Calculated properties

compound	case	theory	remark	stable charge with the Fermi level at the VBM of amorphous InGaZnO4 [e]	stable charge with the Fermi level at the CBM of amorphous InGaZnO4 [e]
O vacancy decorated with 2 H near the interface of amorphous SiO$_{2}$ on amorphous InGaZnO$_{4}$ (model no. 2)	0.5 angstroms inside the InGaZnO$_{4}$ (amorphous) from interface 2	TASK	one site in one model; shallow levels aren't counted; the passivant doesn't stay bonded at the defect; a nearby site is lower; a lower state of another sort isn't counted; includes a wider rearrangement of the stack	4	2
Mg substituting for Ga, with H added, near the a-Al$_{2}$O$_{3}$/a-InGaZnO$_{4}$ interface	2.3 angstroms inside the InGaZnO$_{4}$ (amorphous) from interface 1	HSE	one site in one model; shallow levels aren't counted; includes a wider rearrangement of the stack	2	0.00